When a (110) slab of ordered Hf0.5Ti0.5O2 in P2/c, no. 13 is calculated with r2SCAN+U, the surface energy σ is 1.42 J/m².